DFT results

## TaSi4GeC4 (space group Cm)
HSE results
formation energy from the elements: 0.1 eV/atom

## SnSi5 (space group I-4m2)
r²SCAN results
formation energy from the elements: 0.1 eV/atom